Computed values

Task: estimate the r²SCAN result for Ce3Ir2B2N3 [No. 139].
Answer: field gradient Vzz (Ir) 52.2 ×10²¹ V/m², field gradient's asymmetry (Ir) 0.00, quadrupole coupling size (Ir) 1029 MHz, highest NQR line (Ir) 515 MHz and field gradient Vzz (B) -0.90 ×10²¹ V/m²

Task: estimate the r²SCAN result for CoNi12Sb3 [No. 123].
Answer: field gradient Vzz (Co) -1.54 ×10²¹ V/m², quadrupole coupling size (Co) 15.7 MHz and highest NQR line (Co) 3.35 MHz

Q: What does r²SCAN give for BaPtSn2Ge [No. 107]?
A: The field gradient Vzz (Pt) is -7.68 ×10²¹ V/m² and the field gradient's asymmetry (Pt) is 0.00.

Q: What does r²SCAN give for Ba2PtGa3 [No. 69]?
A: The field gradient Vzz (Pt) is 30.7 ×10²¹ V/m² and the field gradient's asymmetry (Pt) is 0.42.

Q: What does r²SCAN give for BaPd2Au [R-3m]?
A: The field gradient Vzz (Au) is 33.8 ×10²¹ V/m², the field gradient's asymmetry (Au) is 0.00, the quadrupole coupling size (Au) is 447 MHz and the highest NQR line (Au) is 224 MHz.

Q: What does r²SCAN give for Ba2PtSi3 [No. 69]?
A: The field gradient Vzz (Pt) is 43.4 ×10²¹ V/m² and the field gradient's asymmetry (Pt) is 0.01.

Task: estimate the r²SCAN result for NbRuPt2 [No. 123].
Answer: field gradient Vzz (Ru) -2.57 ×10²¹ V/m²

Q: What does r²SCAN give for HfNiRhAu [Pmmm]?
A: The field gradient Vzz (Au) is 10.5 ×10²¹ V/m² and the field gradient's asymmetry (Au) is 0.27.

Q: What does r²SCAN give for Zr2Ir3Ge [No. 166]?
A: The field gradient Vzz (Ir) is -15.1 ×10²¹ V/m² and the field gradient's asymmetry (Ir) is 0.67.

Q: What does r²SCAN give for Ti2TaPt [No. 40]?
A: The field gradient Vzz (Pt) is -3.69 ×10²¹ V/m² and the field gradient's asymmetry (Pt) is 0.80.

Q: What does r²SCAN give for ScPd4Au4 [No. 139]?
A: The field gradient Vzz (Au) is -11.1 ×10²¹ V/m², the field gradient's asymmetry (Au) is 0.12, the quadrupole coupling size (Au) is 146 MHz and the highest NQR line (Au) is 73.4 MHz.

Q: What does r²SCAN give for SrRhPt [No. 74]?
A: The field gradient Vzz (Pt) is -24.7 ×10²¹ V/m² and the field gradient's asymmetry (Pt) is 0.10.

Task: estimate the r²SCAN+rVV10 result for Tl2HgZrCl6 [No. 146].
Answer: field gradient Vzz (Hg) -1.23 ×10²¹ V/m², field gradient's asymmetry (Hg) 0.00, quadrupole coupling size (Hg) 11.5 MHz and highest NQR line (Hg) 5.73 MHz

Q: What does r²SCAN+rVV10 give for AuSn3P [No. 11]?
A: The field gradient Vzz (Au) is -15.5 ×10²¹ V/m², the field gradient's asymmetry (Au) is 0.29, the quadrupole coupling size (Au) is 205 MHz and the highest NQR line (Au) is 104 MHz.

Q: What does r²SCAN give for Ti6IrZn5 [No. 65]?
A: The field gradient Vzz (Ir) is 5.12 ×10²¹ V/m², the field gradient's asymmetry (Ir) is 0.87, the quadrupole coupling size (Ir) is 101 MHz and the highest NQR line (Ir) is 56.6 MHz.

Task: estimate the r²SCAN result for Fe2RhAu [No. 123].
Answer: field gradient Vzz (Rh) 0.87 ×10²¹ V/m², field gradient Vzz (Au) 11.4 ×10²¹ V/m² and field gradient's asymmetry (Au) 0.00